First-principles data

Compound  Symmetry  Functional  Result  experimental value
Nd2HgO4  C2/m, no. 12  r2SCAN+rVV10  bulk modulus B 113 GPa  -
BaAu4Ga4  I422, no. 97  r²SCAN  density 10.24 g/cm³; energy above the lowest-energy combination of other phases -9 meV/atom; cohesive energy (E_coh) 3.47 eV atom⁻¹; total density of states (TDOS) at E_F 0.17 per eV per atom  -
RbMo3F6  C2/m  r2SCAN+U  density 3.96 g/cm³; energy above the lowest-energy combination of other phases 416 meV/atom  -
SrRu2C2  I4/mmm, no. 139  GGA-PBE  density 6.73 g/cm³; cohesive energy (E_coh) 6.05 eV atom⁻¹; total density of states (TDOS) at E_F 0.42 per eV per atom  -
SiHS  R3, no. 146  r²SCAN  E_f -0.4 eV atom⁻¹  -
Rb2In3  I4/mmm  r²SCAN  magnetization M 0.0 Bohr magnetons per atom  -
Rb2Tl2Al3F13  C2/m  r2SCAN+rVV10  mean atomic volume 15 Å^3/atom  -
SrLaCoO4  P21  r2SCAN+U  mean atomic volume 13 Å^3/atom  -
Ba2(SeO3)(SeO4)  P2_1/c, no. 14  r2SCANh  theoretical bandgap 5.4 eV  -
LiPN2  Pna2_1, no. 33  HSE  theoretical bandgap 6.4 eV  -
Zr5Nb  P-62m  r²SCAN  E_f 0.1 eV atom⁻¹  -
CuCdMnSe6  Pc  r²SCAN  magnetization M 0.0 Bohr magnetons per atom  -
Cs3InO3  C2/m, no. 12  r²SCAN  E_f -1.5 eV atom⁻¹  -
Sr2BeP2  Ibam  LAK  magnetization M 0.0 Bohr magnetons per atom  -
VF2  P42/mnm  r2SCAN+U+rVV10  current spin polarization along the optimal direction 0.0 %; largest altermagnetic band splitting 0.00 eV; average altermagnetic spin splitting 0.000 eV; energy of the lowest non-altermagnetic order relative to the lowest altermagnetic order -3.9 meV per magnetic atom  -
B2 LuAu  Pm-3m  r²SCAN  density 14.36 g/cm³; energy above the lowest-energy combination of other phases 17 meV/atom; cohesive energy (E_coh) 4.79 eV atom⁻¹; total density of states (TDOS) at E_F 0.45 per eV per atom  -
LiPbF3  P4mm, no. 99  r2SCAN+rVV10  E_f -2.8 eV atom⁻¹  -
Ba3Cu2S2F4  Cmmm, no. 65  r²SCAN  E_f -2.8 eV atom⁻¹  -
CsVN2  Fd-3m, no. 227  the RPA on formation and cohesion (on r2SCAN's orbitals)  RPA energy of formation ΔE_f -0.73 eV atom⁻¹  -
Mg3TeO6  R3, no. 146  GGA-PBE  density 4.48 g/cm³; cohesive energy (E_coh) 4.65 eV atom⁻¹  Mg3TeO6 (R-3): density 4.45 g/cm³ (single crystal, X-ray density, X-ray diffraction)
LiFeF4  I4_1md, no. 109  PBE, unrelaxed  average altermagnetic spin-splitting energy at the PBE level 0.098 eV; maximum altermagnetic spin splitting (PBE) 0.54 eV; highest magnetic moment on any atomic site at the PBE level 3.79 μ_B  -
Pa2VO6  P42/mnm  r2SCAN+rVV10  theoretical minimum direct band gap 0.61 eV  -
MnCr4S8  F-43m  r²SCAN  maximum on-site magnetic moment 3.87 μ_B; magnetization 0.72 T; magnitude of the spin polarization at the Fermi level 100 %; energetic preference for ferromagnetism over the lowest-lying alternative ordering 62 meV per magnetic atom  -
Li2AgAlP2  P-4m2, no. 115  r²SCAN  magnetization M 0.0 Bohr magnetons per atom  -